Calculated properties

When orthorhombic ordered CdSe<sub>0.75</sub>Te<sub>0.25</sub> in Pmm2, orthorhombic is calculated with Stillinger-Weber (force field), the shear modulus (Hill average) is 27.43 GPa, the Young's modulus (Hill average) is 69.60 GPa, the Poisson's ratio (Hill average) is 0.269, the longitudinal speed of sound in a polycrystal is 3.869 km/s, the transverse speed of sound in a polycrystal is 2.175 km/s and the elastic Debye temperature is 234.1 K.